Calculations on a surface Al atom (bonded to 3 O, and to S of the adsorbate; level with the adsorbate-free surface's top heavy atom) beside reacted H2S (split into SH (on Al) and H (on O)) on bare amorphous Al2O3 (coverage 0.90 per nm²) with PBEsol ΔSCF on r²SCAN+rVV10 geometries (remark: its lab check passed, but had no case like this; one small patch, and a learned potential made the glass; other products may be lower) yield an Al 2p3/2 CLS relative to the substrate component of -0.36 eV.